wurtzite AlN (space group P63mc), Cl on N's site, charge +1, spin 1/2, about Cs symmetry, nucleus: N with 4 Al at 1.85 to 1.90 Å, 3.21 Å from the atom with the most spin / hybrid DFT (HSE06) / ¹⁴N isotropic hyperfine coupling constant 30.8 MHz / dipolar hyperfine coupling T of ¹⁴N (A∥ = A_iso + 2T) 2.33 MHz / ¹⁴N quadrupole coupling constant e²qQ/h -0.25 MHz / electric field gradient asymmetry parameter 0.59 / site spin magnetisation (Voronoi-cell integration) 0.062 electrons / integrated s spin density inside the atomic PAW sphere 0.010 electrons
beta-Si3N4, As-on-N substitution, charge +1, spin 1/2, on the N site with 3 Si at a mean 1.73 Å, about C3h symmetry, nucleus: N with 3 Si at 1.73 Å, 5.77 Å from the atom with the most spin, mean of 2 alike / PBEsol on HSE06 geometries (remark: this charge is never the stable one) / ¹⁴N isotropic hyperfine coupling constant 0.55 MHz / dipolar hyperfine coupling T of ¹⁴N (A∥ = A_iso + 2T) 0.42 MHz / ¹⁴N quadrupole coupling constant e²qQ/h -2.04 MHz / site spin magnetisation (Voronoi-cell integration) 0.008 electrons
GaN, complex formed by a N self-interstitial and a N self-interstitial, charge +1, spin 1/2, about C1 symmetry, nucleus: N with 1 N at 1.39 Å and 3 Ga at 1.95 to 2.05 Å, 1.39 Å from the atom with the most spin / DD-PBE0 on HSE06 geometries / ¹⁴N isotropic hyperfine coupling constant 5.32 MHz / dipolar hyperfine coupling T of ¹⁴N (A∥ = A_iso + 2T) 3.10 MHz / ¹⁴N quadrupole coupling constant e²qQ/h 4.26 MHz / site spin magnetisation (Voronoi-cell integration) 0.053 electrons
orthorhombic Si2N2O (space group Cmc21), complex formed by a F-on-O substitution and a Si monovacancy, charge -2, spin 1/2, about C1 symmetry, nucleus: N with 2 Si at 1.62 to 1.63 Å, 3.0 Å from the atom with the most spin / r²SCAN on HSE06 geometries (remark: in a test radical the isotropic part was over 25% off the all-electron value) / ¹⁴N isotropic hyperfine coupling constant 23.0 MHz / dipolar hyperfine coupling T of ¹⁴N (A∥ = A_iso + 2T) 4.28 MHz